Simulation summary

Task: estimate the r²SCAN result for Sr_Hf in monoclinic HfO2 (P2_1/c) (spin magnetic moments of 2 and 1 μB in charge states +2 and +1, respectively, metastable in charge state +2) (remark: one charge would lose its carrier to a band; depends on the cell's size; the host itself traps this carrier about as well; this method missed its lab check).
Answer: transition level above valence band (+2/+1) -0.19 eV and transition level below conduction band (+2/+1) 4.77 eV

Task: estimate the CCSD(T)//ωB97X-D3(BJ) result for the gas-phase electron-impact dissociative ionization InHF + e⁻ → H⁺ + InF + 2e⁻ (remark: not checked against measurements).
Answer: thermochemical threshold energy at 0 K 14.24 eV

Task: estimate the PBEsol ΔSCF on r2SCAN+rVV10 geometries result for a surface Ti atom (bonded to 8 Si, and to Cl of the adsorbate; 0.1 Å above the adsorbate-free surface's top heavy atom) beside reacted SiMe3Cl (split into C3H9Si (on Si and Ti) and Cl (on Ti)) on clean C54 TiSi2(001) surface (at a coverage of 0.64/nm²) (remark: its lab check passed, but had no case like this; the thin slab distorts; the surface is metastable, as it has a lower form; its calibration, in a metal, may not carry over; other products may be lower).
Answer: core-level Ti 2p3/2 binding energy (from the Fermi level, calibrated to one measured line) 454.23 eV

Task: estimate the rev-vdW-DF2 result for the reaction Rh(acac)(CO)2* → Rh(acac)(CO)* + CO* on Rh(111) precovered with 10.2 O per nm² (1.57 nm² cell, acac: acetylacetonate) (remark: DFT didn't follow the whole path).
Answer: Rh-C distance in the transition state (breaking bond) 2.51 Å, magnitude of the transition state's imaginary frequency (rigid slab) 130 cm-1, net Bader charge on the adsorbate in the transition state 0.59 e and zero-point correction to the forward barrier -0.03 eV